{"compound": "triclinic GeHfO7SiSn", "space_group": "No. 1", "method": "PBEsol", "mean electronic relative permittivity": 4.314, "long-wavelength refractive index (mean over directions)": 2.077}
{"compound": "orthorhombic I4LiNa2Tl", "space_group": "No. 65", "system": "-1% biaxial strain in the (010) plane", "method": "LDA", "volume [Å³ per atom]": 30.6}
{"compound": "hexagonal MgSn5", "space_group": "No. 189", "method": "r2SCAN", "density of states within about 0.2 eV of the Fermi level [states/eV per atom]": 0.476}
{"compound": "orthorhombic C2CaIr2", "space_group": "No. 70", "method": "PBEsol", "density of states within about 0.2 eV of the Fermi level [states/eV per atom]": 0.416}